Calculated properties

MgAgInSeS₂ in #8 by DFT-PBEsol (remark: doubtful) → hole conductivity effective mass (directional harmonic mean) 0.909 m₀
B1 neodymium phosphide, (001) face, 5.8 Å film by LDA+U+SOC → electron work function 3.68 eV
Ta5Co in Cmmm, (100) surface, 9.1 Å film by DFT-r2SCAN → E_surf 2.42 J/m2
MgZn3Se3Te in R3m, (11-20) surface, 8.2 Å film by HISS+SOC → ionization potential (IP) 6.29 eV
Al₂SiS in #122, substitutional Ni impurity at the Al site, 1 in 32 by DFT-r2SCAN → net spin magnetic moment per cell 1 μB, maximum local spin moment 0.757 μB
barium metavanadate in #21, substitutional Ti impurity at the vanadium site (site 1 of 2), 1 in 6 by DFT-PBEsol (remark: doubtful) → calculated largest gap near EF 2.556 eV
MgLa₂Y intermetallic in #12, (100) face, 7.8 Å film by DFT-PBEsol → electron work function 3.15 eV
CaBe2Ge2-type ThCo₂P₂, (100) face, 8.0 Å film by PET-OMat-S (machine-learned potential) → E_surf 1.32 J/m2
ZrMnGe2 in P4/nmm by r2SCAN+rVV10 (remark: doubtful: it includes the strain energy of another functional's geometry) → heat of formation -0.57 eV atom⁻¹
LaRh2SbAs in P4/nmm, (100) surface, 8.8 Å film by DFT-r2SCAN → ⟨dNN⟩ 2.616 Å, extent of the slab's atomic coordinates along the surface normal 7.087 Å, min. internuclear distance 2.377 Å
Fe4CoAl in P4/mmm by PET-OMat-S (machine-learned potential) → lowest zone-center optical phonon frequency (negative if imaginary) 146.5 1/cm
NaAgGaAlO₄ in #82 by DFT-PBEsol → heat of formation -1.91 eV atom⁻¹
InSe, (001) film, about 9 Å thick, with Pb for the outermost In by DFT-r2SCAN → density of states N(E) averaged over approximately EF ± 0.2 eV 0.262 states/eV per atom
AgCd2BSe4 in I-4 by PET-MAD-S 1.6 (machine-learned potential) → bulk modulus B 60 GPa
germanium dioxide in #33, neutral H at an interstitial site, 24-atom cell, O-rich by DFT-r2SCAN → formation enthalpy 1.93 eV
Ca₃Cu₂Ni₂As₄ (calcium copper nickel arsenide) in #164, substitutional La impurity at the Ca site (next to 6 As and 6 Cu), 1 in 9 by r2SCAN+rVV10 (remark: doubtful: it includes the strain energy of another functional's geometry) → substitution energy E_sub -0.45 eV
ordered Ba₂.₅Ca₀.₅Mg₂ in #123, (101) face, 16.7 Å film by MACE-MPA-0 (machine-learned potential) → E_surf 0.41 J/m2
alpha-NbPd₃, substitutional Mg impurity at the Pd site (site 2 of 2), 1 in 27 by DFT-r2SCAN → lattice parameter a 3.888 Å, c-axis lattice parameter 8.120 Å, mean dopant–neighbour distance over the 12 closest atoms 2.803 Å, relative change in volume per atom 0.518 %
Nb₃MoRu₂ intermetallic in #123, neutral Ru-on-Nb antisite defect (14-fold site), 24-atom cell by DFT-r2SCAN → density of states N(E) averaged over approximately EF ± 0.4 eV 0.780 states/eV per atom
Mg₇Sn intermetallic in #139, (100) face, 4.5 Å film by DFT-r2SCAN (remark: doubtful) → density of states N(E) averaged over approximately EF ± 0.2 eV 0.561 states/eV per atom
NaSeAsS in #9, neutral S-on-Se antisite defect, 32-atom cell, from the pure elements by DFT (LDA) (remark: doubtful: it includes the strain energy of another functional's geometry) → formation enthalpy -0.33 eV
Ba3ScSn2O9 in P-3m1, Ti substituting for Sn, 1 in 6 by r2SCAN+D3(BJ)-ATM → density of states N(E) averaged over approximately EF ± 0.4 eV 0.531 states/eV per atom, spin polarization ratio near the Fermi energy -37.51 %, net spin magnetic moment per cell 2.918 μB, maximum local spin moment 0.162 μB
Ta3Cr8Ga in P3m1, Mo substituting for Cr (site 2 of 4), 1 in 24 by revTPSS (remark: doubtful: it includes the strain energy of another functional's geometry) → substitution energy E_sub 0.41 eV
AuBiSbF₁₂ in #1 by DFT (LDA) → density of states N(E) averaged over approximately EF ± 0.4 eV 0.176 states/eV per atom